DFT results

## rutile SnO2, point defect Mg_Sn, in its lowest form at each charge
DD-r2SCAN results
remark: not checked against measurements
relaxation volume ΔV_rel of the -2 charge state, Fermi energy at the valence band edge: 1.8 Å^3
Ω_rel for q = -2 with E_F at the conduction-band minimum: -15.5 Å^3
slope of defect formation energy vs. (001) biaxial tensile strain, charge state -2, Fermi level at VBM: -54 meV/%
∂E_form/∂ε for [100] uniaxial loading with free lateral relaxation, tensile strain positive, charge -2, Fermi energy at the VBM: -11 meV/%

## periclase (MgO), V_Mg–Ga_Mg, in the lowest form on its migration path
hybrid DFT (HSE06) results
remark: a rival form or path lies close; not checked against measurements
relaxation volume ΔV_rel of the -1 charge state, Fermi energy at the valence band edge: 1.7 Å^3
Ω_rel for q = -1 with E_F at the conduction-band minimum: -8.6 Å^3

## zincblende SiGe, point defect K_i, an ordered alloy, in the lowest form on its migration path
hybrid DFT (HSE06) results
remark: a rival form or path lies close; not checked against measurements
relaxation volume ΔV_rel of the +1 charge state, Fermi energy at the valence band edge: 28.6 Å^3
Ω_rel for q = +1 with E_F at the conduction-band minimum: 25.8 Å^3

## corundum (Al2O3), V_O–Cl_O, in its lowest form at each charge
DFT (r2SCAN) results
remark: not checked against measurements
relaxation volume ΔV_rel of the +1 charge state, Fermi energy at the valence band edge: 10.5 Å^3
Ω_rel for q = +1 with E_F at the conduction-band minimum: 18.5 Å^3
slope of defect formation energy vs. (001) biaxial tensile strain, charge state +1, Fermi level at VBM: -185 meV/%
minimum ∂E_form/∂ε over orientations, uniaxial tension along [100] with lateral relaxation, charge state +1, Fermi level at E_v: -86 meV/%
max. dE_f/dε over orientations (uniaxial stress ∥ [100], tensile ε > 0, q = +1, E_F = E_VBM): -32 meV/%

## zincblende GaAs (space group F-43m), point defect P_Ga, in its lowest form at each charge
DD-r2SCAN results
relaxation volume ΔV_rel of the +2 charge state, Fermi energy at the valence band edge: 1.1 Å^3
Ω_rel for q = +2 with E_F at the conduction-band minimum: 37.6 Å^3
slope of defect formation energy vs. (001) biaxial tensile strain, charge state +2, Fermi level at VBM: -6 meV/%
∂E_form/∂ε for [110] uniaxial loading with free lateral relaxation, tensile strain positive, charge +2, Fermi energy at the VBM: -3 meV/%

## cubic diamond (C), C_i–O_C, in its lowest form at each charge
DFT (r2SCAN) results
relaxation volume in charge state 0: 10.0 Å^3
lower bound over defect orientations of the formation energy change per unit tensile biaxial strain in the (001) plane, defect charge 0: -504 meV/%
(dE_f/dε_∥)_max over orientations, (001) biaxial strain, tension positive, q = 0: -502 meV/%
dE_f/dε for uniaxial stress ∥ [110] (ε > 0 in tension, q = 0, min. over orientations): -453 meV/%
rate of change of the formation energy with uniaxial-stress tensile strain along [110], q = 0, highest value over orientations: -44 meV/%

## BN (space group F-43m), Cu on B's site, in its lowest form at each charge
DD-r2SCAN results
remark: not checked against measurements
relaxation volume ΔV_rel of the -1 charge state, Fermi energy at the valence band edge: 9.5 Å^3
Ω_rel for q = -1 with E_F at the conduction-band minimum: 8.9 Å^3
(dE_f/dε_∥)_min over orientations, (001) biaxial strain, tension positive, q = -1, E_F = E_VBM: -451 meV/%
maximum dE_f/dε over defect orientations for biaxial tensile strain in the (001) plane, q = -1, E_F at the VBM: -345 meV/%
minimum ∂E_form/∂ε over orientations, uniaxial tension along [110] with lateral relaxation, charge state -1, Fermi level at E_v: -227 meV/%
max. dE_f/dε over orientations (uniaxial stress ∥ [110], tensile ε > 0, q = -1, E_F = E_VBM): -174 meV/%

## diamond cubic Si (space group Fd-3m), point defect Al_i, in its lowest form at each charge
DD-r2SCAN results
relaxation volume ΔV_rel of the +2 charge state, Fermi energy at the valence band edge: 12.1 Å^3
Ω_rel for q = +2 with E_F at the conduction-band minimum: 6.6 Å^3
slope of defect formation energy vs. (001) biaxial tensile strain, charge state +2, Fermi level at VBM: -94 meV/%
∂E_form/∂ε for [110] uniaxial loading with free lateral relaxation, tensile strain positive, charge +2, Fermi energy at the VBM: -44 meV/%